hexafluoroacetylacetone (enol) adsorbed on bare rutile SnO2(110), coverage 0.78 per nm², intact by r²SCAN+rVV10 (remark: not checked against measurements; depends on the slab's thickness; at best metastable, as a reacted form is lower in r2SCAN+rVV10) → adsorption energy E_ads (negative = exothermic) -2.49 eV
Hf(NMe2)4 adsorbed on amorphous InGaZnO4 with 6.9 OH per nm², coverage 0.86 per nm², intact by r²SCAN+rVV10 (remark: not checked against measurements; one small patch, and a learned potential made the glass; the surface is metastable, as it has a lower form) → adsorption energy E_ads (negative = exothermic) -2.72 eV
Et2O adsorbed on α-cristobalite SiO2(101) with 4.9 single silanols per nm², coverage 0.61 per nm², intact by ωB97M-V//r²SCAN+rVV10 (remark: the same calculation in r2SCAN+rVV10 missed its lab check) → adsorption energy E_ads (negative = exothermic) -0.79 eV
bis(1-dimethylamino-2-propoxo)copper adsorbed on hydroxylated α-Al2O3(0001), with 15.3 bridging OH per nm², coverage 0.73 per nm², intact by rev-vdW-DF2//r²SCAN+rVV10 (remark: not checked against measurements) → adsorption energy E_ads (negative = exothermic) -1.26 eV
C₆H₆ on Mo(110) with 10.7 preadsorbed O atoms per nm², 1.12 nm² cell by rev-vdW-DF2 (remark: this method missed its lab check on clean surfaces; the layer rearranges into a higher form than its reference, and a lower one may exist; the layer has a lower arrangement that the search missed) → E_ads (negative if bound) -1.66 eV, adsorption energy penalty vs. the clean surface (positive = weaker binding) 0.86 eV
SiCl₂ precursor or reactant on a fluorinated monoclinic HfO₂(1̄11) surface with 18.3 fluorine atoms per nm², coverage 0.76 per nm², intact by RPBE-D3//r²SCAN+rVV10 (remark: not checked against measurements; the surface is metastable, as it has a lower form) → adsorption energy E_ads (negative = exothermic) -0.32 eV
hexafluorobutadiene adsorbed on hydroxylated wurtzite ZnO(10-10), with 3.0 terminal OH, 3.0 bridging OH and 3.0 H2O per nm², coverage 0.75 per nm², intact by RPBE-D3//r²SCAN+rVV10 (remark: not checked against measurements; at best metastable, as a reacted form is lower in r2SCAN+rVV10) → adsorption energy E_ads (negative = exothermic) -0.36 eV
CHCCHCO adsorbed on Si-terminated CoSi2(111) by rev-vdW-DF2 (remark: this method missed its lab check) → E_ads (negative if bound) -3.16 eV, formation energy referenced to gas-phase CH₄, H₂O and H₂ 5.42 eV